DFT results

Formula & Case & Functional & Remark & C_Q(¹⁷O) [MHz] \\
\hline
amorphous InGaZnO$_{4}$ & O atom (bonded to 4 In; 3.58 Å from the defect) at interstitial H (charge -1; as a hydroxyl; nearest metals Ga at 2.3 Å, In at 2.4 Å, Ga at 2.4 Å, Ga at 2.6 Å and In at 3.0 Å) & HSE06 on r2SCAN geometries & such values missed their lab check; a learned potential made the glass; metals trap two of the electrons, and in HSE06 such forms are almost never as stable as charge +1; includes a lasting rearrangement of the glass & -1.95 \\